Calculated properties

Task: estimate the r2SCAN meta-GGA result for a neutral missing Zn atom (site 5 of 6) in Zn6MgTe7 [#160] (42-atom cell).
Answer: average outward movement of the atoms coordinating the defect site -0.126 Å and maximum displacement of a host atom from its unrelaxed position 0.142 Å

Task: estimate the r2SCAN meta-GGA result for a substitutional Ag impurity at the Pd site (14-fold site) in Pd3B [#62] (4.17% Ag).
Answer: lattice parameter along the a axis 5.495 Å, lattice constant b 7.653 Å, c-axis lattice parameter 4.863 Å, ⟨dNN⟩ (dopant site, 2-fold coordination) 2.340 Å and relative change in volume per atom 0.566 %

Q: What does PET-OMat-S (machine-learned potential) give for a neutral missing Y atom (next to 3 Mg, 12 Ni and 1 Y) in Ni8Y3Mg [#8] (36-atom cell, from the pure elements)?
A: The defect formation energy is 2.17 eV.

Task: estimate the r2SCAN meta-GGA result for a substitutional Ge impurity at the Mo site (site 1 of 2) in MoN [#194] (1 in 16).
Answer: electronic density of states near the Fermi level (within about 0.4 eV) 0.388 states/eV per atom

Task: estimate the r2SCAN meta-GGA result for Ti5TaN6 [C2/m].
Answer: shortest interatomic distance d_min 2.101 Å

Task: estimate the TM result for a substitutional Pb impurity at the Ta site in TaZrHfSi6 [#3] (1 in 4).
Answer: electronic density of states near the Fermi level (within about 0.4 eV) 0.320 states/eV per atom

Task: estimate the SG4 result for BiIn7Au4 [#215].
Answer: electronic density of states near the Fermi level (within about 0.4 eV) 0.344 states/eV per atom

Q: What does HSE06 hybrid DFT give for a substitutional N impurity at the O site (3-fold site) in CaH2PbO2Br2 [#8] (1 in 8)?
A: The theoretical electronic gap between occupied and empty levels is 2.110 eV and the net spin magnetic moment per cell is 1 Bohr magnetons.

Q: What does HSE06 hybrid DFT give for ordered In0.125Ga0.625Al0.25N [#156]?
A: The theoretical largest eigenvalue gap in the neighborhood of the Fermi level is 2.396 eV and the theoretical electronic gap between occupied and empty levels is 2.396 eV.

Q: What does HSE06 hybrid DFT give for a neutral missing Mo atom in MoV2Si [#40] (32-atom cell)?
A: The electronic density of states near the Fermi level (within about 0.4 eV) is 0.448 states/eV per atom.

Q: What does DFT-LDA give for the ZnHf2C (11-20) surface [#166] (8.1 Å film)?
A: The electronic density of states near the Fermi level (within about 0.2 eV) is 0.683 states/eV per atom.

Q: What does r2SCAN meta-GGA give for a neutral interstitial Cu atom in SnGe4O9 [#5] (28-atom cell)?
A: The net spin magnetic moment per cell is 0.999 Bohr magnetons and the largest on-site spin moment is 0.180 Bohr magnetons.

Task: estimate the rVV10 result for a substitutional La impurity at the Hf site (site 2 of 2) in SnTaHf2S8 [#156] (1 in 8).
Answer: electronic density of states near the Fermi level (within about 0.4 eV) 0.296 states/eV per atom

Task: estimate the r2SCAN meta-GGA result for AlLu2LaO6 [#31].
Answer: hole effective mass (harmonic mean over directions) 1.507 m_0

Q: What does HISS give for the AuV5 (100) surface [#65] (6.5 Å film)?
A: The electron work function is 4.77 eV.

Q: What does sX-LDA give for the PbZnF6 (10-10) surface [#148] (7.6 Å film)?
A: The theoretical direct band gap is 2.308 eV.